cubic antiperovskite La3AlN: theory against experiment

Lattice constant a. Measurements give 5.07 Å (cubic, nitrogen-deficient). Calculations give 5.027 Å with GGA-PBEsol and 5.1 Å with r²SCAN.